Simulation summary

Task: estimate the r2SCAN result for Ag₆ZnSi [Pmm2] (+1.5% biaxial strain in the (001) plane).
Answer: V/N 16.8 Å3/atom

Q: What does MACE-MPA-0 (machine-learned potential) give for NiBi₂HfO₆ [R3]?
A: The V/N is 13.6 Å3/atom.

Task: estimate the PBEsol result for lithium bismuthate [R3̄].
Answer: direction-averaged hole mass mh (harmonic mean) 2.900 m0

Task: estimate the PBE result for PdHfO₃ [R3̄] (+3% uniaxial strain along [0001]).
Answer: density of states within about 0.2 eV of the Fermi energy 1.060 states/eV per atom, strain-induced change in total energy 4.118 meV per atom and applied uniaxial stress (σ > 0 for tension) 3.542 GPa